{"formula": "ThCr2Si2-type BaRu2As2", "case": "r2SCAN lattice parameters and atomic positions", "xc": "r2SCAN+SOC + Boltzmann transport with a constant relaxation time", "remark": "the same calculation in r2SCAN missed its lab check on Hall coefficients for a constant mean free path", "ordinary weak-field Hall coefficient at 295 K (negative if electron-like) (field along a) [×10⁻¹⁰ m³/C]": 5.63, "ordinary weak-field Hall coefficient at 295 K (negative if electron-like) (field along c) [×10⁻¹⁰ m³/C]": -8.86, "ordinary weak-field Hall coefficient at 295 K (negative if electron-like) (averaged over directions) [×10⁻¹⁰ m³/C]": 0.797}
{"formula": "LiPdAl2", "sg": "#225", "case": "r2SCAN lattice parameters and atomic positions", "xc": "PBEsol + Boltzmann transport with a constant mean free path", "remark": "the same calculation in r2SCAN missed its lab check", "ordinary weak-field Hall coefficient at 295 K (negative if electron-like) [×10⁻¹⁰ m³/C]": 2.27}
{"formula": "spinel CuRh2S4", "sg": "Fd-3m", "case": "r2SCAN structure", "xc": "PBEsol + Boltzmann transport with a constant mean free path", "remark": "the same calculation in r2SCAN missed its lab check; the mean Hall coefficient's sign depends on the scattering that is assumed", "ordinary weak-field Hall coefficient at 295 K (negative if electron-like) [×10⁻¹⁰ m³/C]": 1.33}
{"formula": "C15 CaPt2", "sg": "Fd-3m", "case": "r2SCAN structure", "xc": "PBEsol + Boltzmann transport with a constant relaxation time", "remark": "the same calculation in r2SCAN missed its lab check on Hall coefficients for a constant mean free path; the mean Hall coefficient's sign depends on the scattering that is assumed", "ordinary weak-field Hall coefficient at 295 K (negative if electron-like) [×10⁻¹⁰ m³/C]": 1.75}
{"formula": "K2Mg5Sn3", "sg": "#139", "case": "r2SCAN lattice parameters and atomic positions", "xc": "LAK + Boltzmann transport with a constant relaxation time", "remark": "the same calculation in r2SCAN missed its lab check on Hall coefficients for a constant mean free path; a component's sign depends on the scattering that is assumed; so anisotropic that a polycrystal's value can lie far from the mean", "ordinary weak-field Hall coefficient at 295 K (negative if electron-like) (field along a) [×10⁻¹⁰ m³/C]": -7.51, "ordinary weak-field Hall coefficient at 295 K (negative if electron-like) (field along c) [×10⁻¹⁰ m³/C]": 30.7, "ordinary weak-field Hall coefficient at 295 K (negative if electron-like) (averaged over directions) [×10⁻¹⁰ m³/C]": 5.24}
{"formula": "TaReSi", "sg": "#189", "case": "r2SCAN lattice parameters and atomic positions", "xc": "r2SCAN + Boltzmann transport with a constant mean free path", "remark": "this method missed its lab check; the mean Hall coefficient's sign depends on the scattering that is assumed; may not be converged; the bands' parts of the mean Hall coefficient nearly cancel, so unequal scattering could change even its sign", "ordinary weak-field Hall coefficient at 295 K (negative if electron-like) (field along a) [×10⁻¹⁰ m³/C]": 0.962, "ordinary weak-field Hall coefficient at 295 K (negative if electron-like) (field along c) [×10⁻¹⁰ m³/C]": 0.053, "ordinary weak-field Hall coefficient at 295 K (negative if electron-like) (averaged over directions) [×10⁻¹⁰ m³/C]": 0.659}
{"formula": "LiLuSn", "sg": "#186", "case": "r2SCAN lattice parameters and atomic positions", "xc": "r2SCAN+SOC + Boltzmann transport with a constant mean free path", "remark": "the same calculation in r2SCAN missed its lab check; a component's sign depends on the scattering that is assumed", "ordinary weak-field Hall coefficient at 295 K (negative if electron-like) (field along a) [×10⁻¹⁰ m³/C]": -1.08, "ordinary weak-field Hall coefficient at 295 K (negative if electron-like) (field along c) [×10⁻¹⁰ m³/C]": 3.00, "ordinary weak-field Hall coefficient at 295 K (negative if electron-like) (averaged over directions) [×10⁻¹⁰ m³/C]": 0.281}
{"formula": "L10 NbIr", "case": "r2SCAN lattice parameters and atomic positions", "xc": "PBEsol + Boltzmann transport with a constant relaxation time", "remark": "the same calculation in r2SCAN missed its lab check on Hall coefficients for a constant mean free path; the lattice has imaginary phonons at 295 K in one or more functionals", "ordinary weak-field Hall coefficient at 295 K (negative if electron-like) (field along a) [×10⁻¹⁰ m³/C]": 1.51, "ordinary weak-field Hall coefficient at 295 K (negative if electron-like) (field along c) [×10⁻¹⁰ m³/C]": 0.970, "ordinary weak-field Hall coefficient at 295 K (negative if electron-like) (averaged over directions) [×10⁻¹⁰ m³/C]": 1.33}
{"formula": "LaCoSi3", "sg": "#107", "case": "r2SCAN lattice parameters and atomic positions", "xc": "HSE06 + Boltzmann transport with a constant mean free path", "remark": "the same calculation in r2SCAN missed its lab check", "ordinary weak-field Hall coefficient at 295 K (negative if electron-like) (field along a) [×10⁻¹⁰ m³/C]": 0.601, "ordinary weak-field Hall coefficient at 295 K (negative if electron-like) (field along c) [×10⁻¹⁰ m³/C]": -0.445, "ordinary weak-field Hall coefficient at 295 K (negative if electron-like) (averaged over directions) [×10⁻¹⁰ m³/C]": 0.252}
{"formula": "ZrCd", "sg": "#129", "case": "r2SCAN lattice parameters and atomic positions", "xc": "LAK + Boltzmann transport with a constant relaxation time", "remark": "the same calculation in r2SCAN missed its lab check on Hall coefficients for a constant mean free path; a component's sign depends on the scattering that is assumed", "ordinary weak-field Hall coefficient at 295 K (negative if electron-like) (field along a) [×10⁻¹⁰ m³/C]": 6.64, "ordinary weak-field Hall coefficient at 295 K (negative if electron-like) (field along c) [×10⁻¹⁰ m³/C]": 0.107, "ordinary weak-field Hall coefficient at 295 K (negative if electron-like) (averaged over directions) [×10⁻¹⁰ m³/C]": 4.46}
{"formula": "Ta4AlC3", "sg": "#194", "case": "r2SCAN lattice parameters and atomic positions", "xc": "r2SCAN+SOC + Boltzmann transport with a constant mean free path", "remark": "the same calculation in r2SCAN missed its lab check", "ordinary weak-field Hall coefficient at 295 K (negative if electron-like) (field along a) [×10⁻¹⁰ m³/C]": -7.64, "ordinary weak-field Hall coefficient at 295 K (negative if electron-like) (field along c) [×10⁻¹⁰ m³/C]": 0.091, "ordinary weak-field Hall coefficient at 295 K (negative if electron-like) (averaged over directions) [×10⁻¹⁰ m³/C]": -5.06}
{"formula": "InTaSe2", "sg": "P-6m2", "case": "r2SCAN structure", "xc": "LAK + Boltzmann transport with a constant mean free path", "remark": "the same calculation in r2SCAN missed its lab check; the lattice has imaginary phonons at 295 K in one or more functionals; a component's sign depends on the scattering that is assumed", "ordinary weak-field Hall coefficient at 295 K (negative if electron-like) (field along a) [×10⁻¹⁰ m³/C]": 6.83, "ordinary weak-field Hall coefficient at 295 K (negative if electron-like) (field along c) [×10⁻¹⁰ m³/C]": 2.46, "ordinary weak-field Hall coefficient at 295 K (negative if electron-like) (averaged over directions) [×10⁻¹⁰ m³/C]": 5.38}
{"formula": "diiridium phosphide (Ir2P)", "sg": "#225", "case": "r2SCAN lattice parameters and atomic positions", "xc": "r2SCAN + Boltzmann transport with a constant mean free path", "remark": "this method missed its lab check; the lattice has imaginary phonons at 295 K in one or more functionals", "ordinary weak-field Hall coefficient at 295 K (negative if electron-like) [×10⁻¹⁰ m³/C]": 2.25}
{"formula": "lanthanum monoiodide (LaI)", "sg": "#194", "case": "r2SCAN lattice parameters and atomic positions", "xc": "r2SCAN + Boltzmann transport with a constant relaxation time", "remark": "this method missed its lab check on Hall coefficients for a constant mean free path; the structure isn't fully relaxed; without dispersion, so weakly bound layers or chains may lie too far apart; so anisotropic that a polycrystal's value can lie far from the mean", "ordinary weak-field Hall coefficient at 295 K (negative if electron-like) (field along a) [×10⁻¹⁰ m³/C]": -17.5, "ordinary weak-field Hall coefficient at 295 K (negative if electron-like) (field along c) [×10⁻¹⁰ m³/C]": -16.5, "ordinary weak-field Hall coefficient at 295 K (negative if electron-like) (averaged over directions) [×10⁻¹⁰ m³/C]": -17.1}
{"formula": "Sr4Bi3", "sg": "I-43d", "case": "r2SCAN structure", "xc": "HSE06 + Boltzmann transport with a constant relaxation time", "remark": "the same calculation in r2SCAN missed its lab check on Hall coefficients for a constant mean free path; without dispersion, so weakly bound layers or chains may lie too far apart", "ordinary weak-field Hall coefficient at 295 K (negative if electron-like) [×10⁻¹⁰ m³/C]": 37.7}
{"formula": "hexagonal Mg2Ni", "sg": "#180", "case": "r2SCAN lattice parameters and atomic positions", "xc": "r2SCAN + Boltzmann transport with a constant mean free path", "remark": "this method missed its lab check; the mean Hall coefficient's sign depends on the scattering that is assumed; the bands' parts of the mean Hall coefficient nearly cancel, so unequal scattering could change even its sign", "ordinary weak-field Hall coefficient at 295 K (negative if electron-like) (field along a) [×10⁻¹⁰ m³/C]": -0.953, "ordinary weak-field Hall coefficient at 295 K (negative if electron-like) (field along c) [×10⁻¹⁰ m³/C]": -2.72, "ordinary weak-field Hall coefficient at 295 K (negative if electron-like) (averaged over directions) [×10⁻¹⁰ m³/C]": -1.54}
{"formula": "LiCu2Si", "sg": "#225", "xc": "PBEsol + Boltzmann transport with electron-phonon scattering", "remark": "the same calculation in r2SCAN missed its lab check on Hall coefficients for a constant mean free path", "ordinary weak-field Hall coefficient at 295 K (negative if electron-like) [×10⁻¹⁰ m³/C]": 1.44, "phonon-limited Hall mobility at 295 K [cm²/(V s)]": 28}
{"formula": "MoRhP", "sg": "#62", "case": "r²SCAN geometry, b < a < c setting", "xc": "r2SCAN+SOC + Boltzmann transport with a constant relaxation time", "remark": "the same calculation in r2SCAN missed its lab check on Hall coefficients for a constant mean free path; the mean Hall coefficient's sign depends on the scattering that is assumed; so anisotropic that a polycrystal's value can lie far from the mean", "ordinary weak-field Hall coefficient at 295 K (negative if electron-like) (field along a) [×10⁻¹⁰ m³/C]": 14.7, "ordinary weak-field Hall coefficient at 295 K (negative if electron-like) (field along b) [×10⁻¹⁰ m³/C]": -11.7, "ordinary weak-field Hall coefficient at 295 K (negative if electron-like) (field along c) [×10⁻¹⁰ m³/C]": 6.68, "ordinary weak-field Hall coefficient at 295 K (negative if electron-like) (averaged over directions) [×10⁻¹⁰ m³/C]": 3.22}
{"formula": "hexagonal ditantalum nitride", "sg": "#162", "case": "r2SCAN lattice parameters and atomic positions", "xc": "r2SCAN + Boltzmann transport with a constant mean free path", "remark": "this method missed its lab check; the bands' parts of the mean Hall coefficient nearly cancel, so unequal scattering could change even its sign; so anisotropic that a polycrystal's value can lie far from the mean", "ordinary weak-field Hall coefficient at 295 K (negative if electron-like) (field along a) [×10⁻¹⁰ m³/C]": -0.465, "ordinary weak-field Hall coefficient at 295 K (negative if electron-like) (field along c) [×10⁻¹⁰ m³/C]": 0.719, "ordinary weak-field Hall coefficient at 295 K (negative if electron-like) (averaged over directions) [×10⁻¹⁰ m³/C]": -0.070}
{"formula": "perovskite Ti3AlC", "case": "r2SCAN lattice parameters and atomic positions", "xc": "PBEsol + Boltzmann transport with a constant relaxation time", "remark": "the same calculation in r2SCAN missed its lab check on Hall coefficients for a constant mean free path; the lattice has imaginary phonons at 295 K in one or more functionals", "ordinary weak-field Hall coefficient at 295 K (negative if electron-like) [×10⁻¹⁰ m³/C]": 1.88}
{"formula": "SrAuSi3", "sg": "#107", "case": "r2SCAN lattice parameters and atomic positions", "xc": "HSE06 + Boltzmann transport with a constant relaxation time", "remark": "the same calculation in r2SCAN missed its lab check on Hall coefficients for a constant mean free path; so anisotropic that a polycrystal's value can lie far from the mean", "ordinary weak-field Hall coefficient at 295 K (negative if electron-like) (field along a) [×10⁻¹⁰ m³/C]": 5.74, "ordinary weak-field Hall coefficient at 295 K (negative if electron-like) (field along c) [×10⁻¹⁰ m³/C]": 5.91, "ordinary weak-field Hall coefficient at 295 K (negative if electron-like) (averaged over directions) [×10⁻¹⁰ m³/C]": 5.80}
{"formula": "NaAu2", "sg": "Fd-3m", "case": "r2SCAN structure", "xc": "HSE06 + Boltzmann transport with a constant relaxation time", "remark": "the same calculation in r2SCAN missed its lab check on Hall coefficients for a constant mean free path", "ordinary weak-field Hall coefficient at 295 K (negative if electron-like) [×10⁻¹⁰ m³/C]": -1.21}
{"formula": "Sc3GaC", "sg": "Pm-3m", "case": "r2SCAN structure", "xc": "r2SCAN + Boltzmann transport with a constant mean free path", "remark": "this method missed its lab check; its Fermi surface is small, so slight doping could change this greatly", "ordinary weak-field Hall coefficient at 295 K (negative if electron-like) [×10⁻¹⁰ m³/C]": -156}
{"formula": "Ca2Hg", "sg": "#62", "case": "r²SCAN geometry, b < a < c setting", "xc": "r2SCAN+SOC + Boltzmann transport with a constant mean free path", "remark": "the same calculation in r2SCAN missed its lab check; so anisotropic that a polycrystal's value can lie far from the mean", "ordinary weak-field Hall coefficient at 295 K (negative if electron-like) (field along a) [×10⁻¹⁰ m³/C]": -9.74, "ordinary weak-field Hall coefficient at 295 K (negative if electron-like) (field along b) [×10⁻¹⁰ m³/C]": -26.8, "ordinary weak-field Hall coefficient at 295 K (negative if electron-like) (field along c) [×10⁻¹⁰ m³/C]": -6.59, "ordinary weak-field Hall coefficient at 295 K (negative if electron-like) (averaged over directions) [×10⁻¹⁰ m³/C]": -14.4}
{"formula": "LuCuAs2", "sg": "#129", "case": "r2SCAN lattice parameters and atomic positions", "xc": "HSE06 + Boltzmann transport with a constant relaxation time", "remark": "the same calculation in r2SCAN missed its lab check on Hall coefficients for a constant mean free path; the mean Hall coefficient's sign depends on the scattering that is assumed; so anisotropic that a polycrystal's value can lie far from the mean; numerically unsure, as it hardly conducts in one direction", "ordinary weak-field Hall coefficient at 295 K (negative if electron-like) (field along a) [×10⁻¹⁰ m³/C]": -11.6, "ordinary weak-field Hall coefficient at 295 K (negative if electron-like) (field along c) [×10⁻¹⁰ m³/C]": 0.410, "ordinary weak-field Hall coefficient at 295 K (negative if electron-like) (averaged over directions) [×10⁻¹⁰ m³/C]": -7.58}
{"formula": "Ti2SnC MAX phase", "sg": "P63/mmc", "xc": "r2SCAN + Boltzmann transport with electron-phonon scattering", "remark": "this method missed its lab check on Hall coefficients for a constant mean free path; so anisotropic that a polycrystal's value can lie far from the mean", "ordinary weak-field Hall coefficient at 295 K (negative if electron-like) (field along a) [×10⁻¹⁰ m³/C]": -2.75, "ordinary weak-field Hall coefficient at 295 K (negative if electron-like) (field along c) [×10⁻¹⁰ m³/C]": -1.07, "ordinary weak-field Hall coefficient at 295 K (negative if electron-like) (averaged over directions) [×10⁻¹⁰ m³/C]": -2.19, "phonon-limited Hall mobility at 295 K (from the means over directions) [cm²/(V s)]": 16}
{"formula": "L12 ScPt3", "sg": "Pm-3m", "case": "r2SCAN structure", "xc": "r2SCAN + Boltzmann transport with a constant mean free path", "remark": "this method missed its lab check", "ordinary weak-field Hall coefficient at 295 K (negative if electron-like) [×10⁻¹⁰ m³/C]": 2.90}
{"formula": "LuAgPb", "sg": "#189", "case": "r2SCAN lattice parameters and atomic positions", "xc": "LAK + Boltzmann transport with a constant relaxation time", "remark": "the same calculation in r2SCAN missed its lab check on Hall coefficients for a constant mean free path; so anisotropic that a polycrystal's value can lie far from the mean", "ordinary weak-field Hall coefficient at 295 K (negative if electron-like) (field along a) [×10⁻¹⁰ m³/C]": -32.8, "ordinary weak-field Hall coefficient at 295 K (negative if electron-like) (field along c) [×10⁻¹⁰ m³/C]": 202, "ordinary weak-field Hall coefficient at 295 K (negative if electron-like) (averaged over directions) [×10⁻¹⁰ m³/C]": 45.5}
{"formula": "Pd5Cu5B2", "sg": "#216", "case": "r2SCAN lattice parameters and atomic positions", "xc": "PBEsol + Boltzmann transport with a constant mean free path", "remark": "the same calculation in r2SCAN missed its lab check; may not be converged", "ordinary weak-field Hall coefficient at 295 K (negative if electron-like) [×10⁻¹⁰ m³/C]": -1.67}
{"formula": "Li2AgAl", "sg": "#216", "case": "r2SCAN lattice parameters and atomic positions", "xc": "HSE06 + Boltzmann transport with a constant mean free path", "remark": "the same calculation in r2SCAN missed its lab check", "ordinary weak-field Hall coefficient at 295 K (negative if electron-like) [×10⁻¹⁰ m³/C]": 0.616}
{"formula": "B20 RhSi", "sg": "P213", "case": "r2SCAN structure", "xc": "LAK + Boltzmann transport with a constant relaxation time", "remark": "the same calculation in r2SCAN missed its lab check on Hall coefficients for a constant mean free path; the mean Hall coefficient's sign depends on the scattering that is assumed", "ordinary weak-field Hall coefficient at 295 K (negative if electron-like) [×10⁻¹⁰ m³/C]": -46.3}
{"formula": "LaRu2Si2", "sg": "#139", "case": "r2SCAN lattice parameters and atomic positions", "xc": "r2SCAN+SOC + Boltzmann transport with a constant mean free path", "remark": "the same calculation in r2SCAN missed its lab check; so anisotropic that a polycrystal's value can lie far from the mean", "ordinary weak-field Hall coefficient at 295 K (negative if electron-like) (field along a) [×10⁻¹⁰ m³/C]": 2.60, "ordinary weak-field Hall coefficient at 295 K (negative if electron-like) (field along c) [×10⁻¹⁰ m³/C]": 3.60, "ordinary weak-field Hall coefficient at 295 K (negative if electron-like) (averaged over directions) [×10⁻¹⁰ m³/C]": 2.93}